Crystal	Case	Method	Remark	Result
hydroxylated (-111) face of monoclinic-phase HfO2 bearing 2.3 terminal and 2.3 bridging OH groups per square nanometer	C atom (bonded to H and 2 O) of intact adsorbed HCOOH, coverage 0.76 per nm²	r2SCAN on r2SCAN+rVV10 geometries	at best metastable, as a reacted form is lower	Q_Bader of C (ground state) 1.70 e
SiO2 (amorphous, dried, strained and exposed Si, free OH: 1.4/nm²)	C atom (bonded to 3 H and N; one of 3 alike) of intact adsorbed NMe3, coverage 0.69 per nm²	r2SCAN on r2SCAN+rVV10 geometries	one small patch, and a learned potential made the glass; the surface is metastable, as it has a lower form	Q_Bader of C (ground state) 0.26 e; QTAIM charge of C in the presence of the core hole, including the hole's charge -0.81 e; ΔN_Bader of the adsorbate (core-hole state minus ground state, overestimates charge transfer) 0.10; max–min spread in initial-state C 1s chemical shifts among like atoms 0.18 eV
Si(100)-(2×1) with two Cl atoms per dimer, one at each end	C atom (in C11H13Hf; bonded to H, 2 C and Hf; one of 10 alike) of reacted HfCp2Me2 (split into C11H13ClHf (with Cl from the slab, with no bond to the surface) and CH3 (on Si)), coverage 0.85 per nm²	r2SCAN on r2SCAN+rVV10 geometries	other products may be lower	Q_Bader of C (ground state) -0.22 e; QTAIM charge of C in the presence of the core hole, including the hole's charge -1.28 e; ΔN_Bader of the adsorbate (core-hole state minus ground state, overestimates charge transfer) 0.12; max–min spread in initial-state C 1s chemical shifts among like atoms 0.22 eV
hydroxylated anatase TiO2(001), with 4.7 terminal OH per nm²	C atom (in C2F3O2; bonded to 2 O and C) of the adsorbed product of the step OH* + CF3COOH → O2CCF3* + H2O, coverage 0.78 per nm²	r2SCAN on r2SCAN+rVV10 geometries	the real surface's full reconstruction is left out; the product may have lower forms; less sure, as electrons probably drifted into a level that the hole pulls down	QTAIM charge of C in the presence of the core hole, including the hole's charge 0.61 e; ΔN_Bader of the adsorbate (core-hole state minus ground state, overestimates charge transfer) 0.26
Ru(0001)-(2×2) with 0.25 ML of O in hcp sites	C atom (bonded to 3 H and C; 2.4 Å above the adsorbate-free surface's top heavy atom) of intact adsorbed C2H6, coverage 0.99 per nm²	r2SCAN on r2SCAN+rVV10 geometries	-	Q_Bader of C (ground state) 0.04 e; QTAIM charge of C in the presence of the core hole, including the hole's charge -1.11 e; ΔN_Bader of the adsorbate (core-hole state minus ground state, overestimates charge transfer) 0.23
bare Co(0001) surface	C atom (in C7H10Pt; bonded to 3 H and Pt) of reacted Pt(MeCp)Me3 (split into C7H10Pt (on Co) and 2 × CH3 (on Co)), coverage 1.19 per nm²	r2SCAN on r2SCAN+rVV10 geometries	other products may be lower	Q_Bader of C (ground state) -0.16 e; QTAIM charge of C in the presence of the core hole, including the hole's charge -1.07 e; ΔN_Bader of the adsorbate (core-hole state minus ground state, overestimates charge transfer) 0.87
pristine α-Al2O3(0001)	C atom (bonded to 2 F and 2 C; one of 4 alike) of intact adsorbed octafluorocyclobutane, coverage 0.73 per nm²	r2SCAN on r2SCAN+rVV10 geometries	-	Q_Bader of C (ground state) 1.32 e; max–min spread in initial-state C 1s chemical shifts among like atoms 0.38 eV
bare Rh(111) surface	C atom (bonded to H, 2 C and Co; one of 5 alike) of intact adsorbed CoCp(CO)2, coverage 1.01 per nm²	r2SCAN on r2SCAN+rVV10 geometries	at best metastable, as a reacted form is lower	Q_Bader of C (ground state) -0.08 e; QTAIM charge of C in the presence of the core hole, including the hole's charge -1.26 e; ΔN_Bader of the adsorbate (core-hole state minus ground state, overestimates charge transfer) 0.76; max–min spread in initial-state C 1s chemical shifts among like atoms 0.19 eV